Computed values

MgLaRu in P$\bar{6}$2m, (10$\bar{1}$0)-oriented surface, slab thickness = 18.8 Å / HSE06 / work function φ 2.77 eV
MgRuGa in Amm2, (100)-oriented surface, slab thickness = 10.5 Å / PBEsol / work function φ 4.26 eV
NiBi$_2$ in Pa$\bar{3}$, (110)-oriented surface, slab thickness = 9.2 Å / rev-vdW-DF2 / work function φ 4.22 eV
InSb$_2$Se in R3m, two-dimensional (2D) nanosheet, 1L nanosheet / r2SCAN+D3(BJ) (remark: doubtful) / work function φ 5.49 eV
MgAuBiTe$_3$ in P2$_1$/m, (100)-oriented surface, slab thickness = 8.4 Å / HSE12s (remark: doubtful: the smearing may have much effect on the result) / work function φ 3.98 eV
Zr2PdSi2 in Immm, (100) surface, 7.6 Å film / PBEsol / work function φ 3.96 eV
TiCoAl4, (010) film, about 10 Å thick (on the ordered crystal's own axes), with Ge for the outermost Al / PBEsol / work function φ 4.40 eV
Ba2La4As3N2 in I4/mmm, (101) surface, 9.5 Å film / PBEsol / work function φ 1.74 eV